Calculated properties

formula  case  theory  remark  result
wurtzite Al0.75Sc0.25N alloyed with Zn at 4.17% of the metal sites and O at 4.17% of the non-metal sites  zero stress, one Al34Sc12Zn2N46O2 special quasirandom structure (SQS)  DFT-PBEsol  the same calculation in r2SCAN+rVV10 missed its lab check  thickness-mode electromechanical coupling coefficient kt² 17.8 %
bond scission of adsorbed Ta(CH3)Cl4 that gives TaCl4* and CH3* on the Al-terminated (110) surface of Al3Ta  -  RPBE//rev-vdW-DF2  -  activation barrier relative to the adsorbed reactant 0.63 eV